compound, symmetry, method, hole mass (harmonic mean over directions) [m_e]
HgGeSe2, #31, DFT-PBEsol, 0.310